Formula	Symmetry	System	Method	Remark	Calculated gap between filled and empty levels [eV]
rutile nickel fluoride	P42/mnm, #136	substitutional antimony impurity at the nickel site (Sb_Ni), substituted fraction x = 1/8	HSE06	doubtful: the k-mesh, or the interpolation on it, may be too coarse	0.135